Calculations on IrPd2 in I4/mmm with PET-OMat-S (machine-learned potential) yield an elastic constant C44 of 98.80 GPa, a Poisson's ratio (Hill average) of 0.330, a longitudinal speed of sound in a polycrystal of 4.496 km/s, a transverse speed of sound in a polycrystal of 2.265 km/s and an elastic Debye temperature of 306.8 K.
With HSE06 hybrid DFT, we obtain for YCuS₂ in Pnma a calculated band gap of 2.77 eV.
With vdW-DF-cx, we obtain for ordered Ge₀.₂₅Sn₀.₇₅S₁.₅Te₀.₅ in P3m1 ([112̄0]–[11̄00] shear strain: +3.38%) (remark: doubtful: the average over energy may be far from the value at the Fermi level itself, and can even change the other way) a density of states within about 0.4 eV of the Fermi level of 0.267 states/eV per atom.
With DFT (PBEsol), we obtain for InGa₆P₄Sb₃ in Cm a volume of 24.1 Å³/atom.